Q: What does HISS give for CaPdRuSi2 (I-4m2, tetragonal)?
A: The K0 is 134 GPa.

Task: estimate the PBEsol result for AgGa2Pt2 (P-3m1, trigonal).
Answer: K0 152 GPa

Task: estimate the MACE-MPA-0 (machine-learned potential) result for Sc4FeRu3 (Im-3m).
Answer: K0 133 GPa

Task: estimate the PET-OMat-S (machine-learned potential) result for RuTa4TiW4 (P-1, triclinic).
Answer: K0 232 GPa

Q: What does PET-MAD-S 1.6 (machine-learned potential) give for HgZn3SeTe3 (Amm2)?
A: The K0 is 47 GPa.

Task: estimate the SevenNet-0 (machine-learned potential) result for C2Ga2Nb3V (P3m1, trigonal).
Answer: K0 166 GPa

Task: estimate the PBEsol result for Co2IrTi3 (P4/mmm, tetragonal).
Answer: K0 199 GPa

Task: estimate the PBEsol result for Ta2VMo3 (P4/mmm).
Answer: K0 244 GPa

Task: estimate the PBEsol result for GaOSr3 (Pm-3m, cubic).
Answer: K0 43 GPa

Task: estimate the PET-OMAD-S (machine-learned potential) result for NaZnSeH (R-3m).
Answer: K0 34 GPa

Q: What does MACE-MPA-0+D3(BJ) (machine-learned potential) give for CaCdZn2S4 (Amm2)?
A: The K0 is 58 GPa.

Q: What does PBEsol give for YSc2GaN4 (Pmmm)?
A: The K0 is 198 GPa.

Task: estimate the SevenNet-0 (machine-learned potential) result for Ga4GeSb2Se (I-42m, tetragonal).
Answer: K0 37 GPa

Q: What does PET-OMat-S+D3(BJ) (machine-learned potential) give for Ga6As5Sb (Pmm2)?
A: The K0 is 63 GPa.

Task: estimate the PBEsol result for Ba3Hf2S7 (I4/mmm, tetragonal).
Answer: K0 68 GPa

Q: What does PET-OMAD-S (machine-learned potential) give for B6Hf2Zr (P6/mmm, hexagonal)?
A: The K0 is 228 GPa.

Q: What does PBEsol give for ordered In0.8Al0.2As (R3m, rhombohedral)?
A: The K0 is 58 GPa.

Task: estimate the rVV10 result for S5TeTiV2 (P3m1, trigonal).
Answer: K0 46 GPa

Q: What does PET-OMAD-S (machine-learned potential) give for ordered Ba0.5Sr0.5Cd2N2 (C2/m, monoclinic)?
A: The K0 is 97 GPa.

Q: What does PBEsol+D3(BJ) give for CsRbTeZn (F-43m, cubic)?
A: The K0 is 17 GPa.

Task: estimate the MACE-MPA-0 (machine-learned potential) result for Al6CuSi2 (P-62m, hexagonal).
Answer: K0 88 GPa

Task: estimate the PET-OMAD-S (machine-learned potential) result for Sc2SeTe2 (Cc, monoclinic).
Answer: K0 55 GPa

Task: estimate the PBEsol result for Sc6Se5S (P-62m).
Answer: K0 93 GPa

Q: What does PBEsol give for Ga2HfW5 (P-4m2, tetragonal)?
A: The K0 is 242 GPa.